Computed values

With DD-PBE0 on HSE06 geometries, we obtain for substitutional antimony on the nitrogen site (SbN) in beta-silicon nitride (charge -1, spin 1/2, on the N site with 3 Si at a mean 1.74 Å, about Cs symmetry, nucleus: N with 3 Si at 1.73 to 1.77 Å, 3.09 Å from the atom with the most spin) (remark: this charge is never the stable one) an isotropic ¹⁴N hyperfine coupling a of 25.9 MHz, an axial ¹⁴N hyperfine coupling b (A∥ = a + 2b) of 1.78 MHz, a quadrupole coupling eQVzz/h of ¹⁴N of -2.28 MHz and a net spin on the atom (in its Voronoi cell) of 0.057 electrons.